Calculated properties

crystal & space group & theory & formation energy per atom [eV/atom] \\
\hline
V$_{6}$FeNi & Pm$\bar{3}$, cubic & GGA-PBE & -0.18 \\
KBaVO$_{3}$ & Cmce, orthorhombic & PBE+U & -2.47 \\